monoclinic hafnium dioxide, O(i)–Zr(Hf) complex, defect charge +2, C1 point symmetry
functional: RPBE at r2SCAN's lattice
mean distance from O to 2 O neighbours (for the defect's O): 1.507 Å